First-principles data

- AuNa6F12 (space group P-1): DFT-r2SCAN average QTAIM atomic volume of Na 8.4 Å3, average QTAIM atomic volume of Au 11.4 Å3, average QTAIM atomic volume of F 16.1 Å3
- Ta2O9Te2 (space group P21/c): DFT-r2SCAN average QTAIM atomic volume of Ta 9.1 Å3, average QTAIM atomic volume of Te 19.9 Å3, average QTAIM atomic volume of O 15.1 Å3
- PtPdHf (space group I4mm): DFT-r2SCAN average QTAIM atomic volume of Hf 12.3 Å3, average QTAIM atomic volume of Pd 17.9 Å3, average QTAIM atomic volume of Pt 20.8 Å3
- Pd2Mn (space group Pnma): DFT-r2SCAN average QTAIM atomic volume of Mn 11.0 Å3, average QTAIM atomic volume of Pd 16.8 Å3
- IrFe3Y2 (space group P63/mmc): DFT-r2SCAN average QTAIM atomic volume of Y 14.9 Å3, average QTAIM atomic volume of Fe 16.1 Å3, average QTAIM atomic volume of Ir 25.1 Å3
- PtMg4Sr (space group Pmma): DFT-r2SCAN average QTAIM atomic volume of Sr 23.3 Å3, average QTAIM atomic volume of Mg 16.9 Å3, average QTAIM atomic volume of Pt 57.8 Å3
- UTiBr6 (space group C2/m): r2SCAN+U+rVV10 average QTAIM atomic volume of U 20.5 Å3, average QTAIM atomic volume of Ti 11.9 Å3, average QTAIM atomic volume of Br 36.2 Å3
- In2Ba3Se6 (space group C2/c): r2SCAN+rVV10 average QTAIM atomic volume of Ba 28.8 Å3, average QTAIM atomic volume of In 19.2 Å3, average QTAIM atomic volume of Se 37.3 Å3